First-principles data

With HSE06 ΔSCF on r²SCAN+rVV10 geometries, we obtain for a Cl atom (in Cl5W; bonded to W; Cl-W 2.32 Å; one of 2 alike) of reacted WCl6 (split into Cl5W (on Hf and O) and Cl (on Hf)) on surface-hydroxylated m-HfO2(-111) (2.3 OH_t and 2.3 OH_br per nm²) (adsorption density 0.76 nm⁻²) (remark: not checked against measurements; other products may be lower; less sure, as electrons probably drifted into a level that the hole pulls down) a Cl 2p3/2 XPS chemical shift referenced to the Cl atom bonded to W in the free WCl6 molecule of -1.83 eV.